First-principles data

| Formula | Symmetry | Case | Theory | Remark | Result |
|---|---|---|---|---|---|
| orthorhombic AlZnLa | Pnma, #62 | (001) surface plane, 11.2 Å thick | SevenNet-l3i5 (machine-learned potential) | - | surface energy 0.9 J/m2 |
| triclinic Pb$_{2}$AuAgNa$_{2}$Se$_{4}$ | P-1, #2 | - | DFT-PBEsol | - | electron band mass 0.27 m₀ |
| hexagonal BiSF | P6$_{3}$mc, #186 | - | r2SCAN+rVV10 | - | E$_{form}$ -1.4 eV per atom |
| Cd2MnHgTe4 | Pmm2 | substitutional Fe on the Mn site, 1 of 4 replaced | DFT-PBEsol | - | net μ$_{spin}$ per cell 1 μB; maximum atom-resolved spin moment 4.200 μB |
| tetragonal Sc$_{2}$Y$_{2}$O | P4/mmm, #123 | $\mathrm{In_{Sc}}$ (12-fold site), substitution level 1/12 | DFT-r2SCAN | - | a-axis lattice constant 5.058 Å; c 4.248 Å; ⟨d$_{NN}$⟩ (dopant site, 12-fold coordination) 3.406 Å; volume change per atom -0.819 % |
| orthorhombic SnGa$_{4}$Pd$_{3}$Ba$_{2}$ | C222, #21 | $\mathrm{K_{Ba}}$, substitution level 1/6 | DFT-r2SCAN | - | substitution energy E$_{sub}$ 1.5 eV |
| tetragonal Sn$_{3}$CuO$_{4}$ | I4mm, #107 | - | HSE06+D3(BJ) | - | magnetization M 0.1 μB per atom |
| tetragonal Ag$_{3}$Ti$_{2}$ | P4/nmm, #129 | (110) surface plane, 4.7 Å thick | DFT-HSE06 | doubtful: it includes the strain energy of another functional's geometry | surface energy 1.2 J/m2 |
| tetragonal SnGe$_{4}$SiN$_{8}$ | I-4, #82 | - | DFT-HSE06 | - | a-axis lattice constant 6.858 Å; c 6.885 Å |
| monoclinic Ag$_{2}$La$_{2}$O$_{5}$ | C2/m, #12 | (100) surface plane, 18.4 Å thick | SevenNet-0 (machine-learned potential) | - | surface energy 0.5 J/m2 |
| tetragonal NpAsS | P4/nmm, #129 | - | DFT-r2SCAN | - | mean atomic volume 21 Å3/atom |
| SnTa$_{5}$ | - | (010) surface slab, approximately 14 Å thick, {110} in cubic notation, with vanadium replacing the outermost tantalum | DFT-HSE06 | - | magnetization M 0.9 μB per atom |
| Sr4Cu2Al3 | C2/m | (010) surface, 8.0 Å film | optPBE-vdW | doubtful: it includes the strain energy of another functional's geometry | surface energy 0.8 J/m2 |
| tetragonal SnCdNa$_{2}$S$_{4}$ | I-4, #82 | (100) surface plane, 12.9 Å thick | DFT-HSE06 | - | conduction band minimum below the vacuum level 3.7 eV |
| triclinic GeSnSiC$_{3}$ | P1, #1 | - | r2SCAN+rVV10 | - | calculated band gap 0.2 eV |
| Y3Ir2NiAl3 | P-62m | (10-10) surface, 6.0 Å film | DFT-r2SCAN | - | electronic DOS in a window of about ±0.2 eV centered on the Fermi energy 0.677 states/eV per atom |
| tetragonal PtPdFe$_{2}$Hf$_{4}$Sb$_{4}$ | I-4, #82 | - | DFT-PBEsol | - | bulk modulus 150 GPa |
| rhombohedral Rh$_{4}$As$_{4}$TeSe$_{3}$ | R3, #146 | - | PET-OMAD-S (machine-learned potential) | - | v$_{t}$ (polycrystal) 2.957 km s⁻¹; Debye temperature (elastic) 374.6 K |
| orthorhombic AgCa$_{2}$N | Cmcm, #63 | (001) surface plane, 7.3 Å thick | r2SCAN+D3(BJ) | - | surface energy 0.9 J/m2 |
| orthorhombic Ge$_{2}$SSe | Pmc2$_{1}$, #26 | two-dimensional structure, 2-layer | SCAN | doubtful | conduction band minimum below the vacuum level 3.6 eV |
| IrPTe | P21/c | (001) surface, 12.1 Å film | optPBE-vdW | - | IP 5.0 eV |
| Pt3NiCuAl3 | R3 | Pd substituting for Ni, 1 in 4 | DFT (LDA) | - | electronic DOS in a window of about ±0.4 eV centered on the Fermi energy 0.412 states/eV per atom |
| orthorhombic Ga$_{6}$Cu$_{6}$Zr | Immm, #71 | $\mathrm{Mn_{Cu}}$ (site 1 of 2), Mn doping level: 16.7% | PBEsol+DMFT | - | highest long-lived on-site d-electron moment in the paramagnetic (PM) phase 2.941 μB; largest unscreened (instantaneous) d-shell local moment 3.225 μB |
| tetragonal AgCs$_{2}$Cl$_{7}$ | I4/mmm, #139 | - | mBEEF | - | calculated smallest valence-to-conduction band gap at the same k-point 1.281 eV |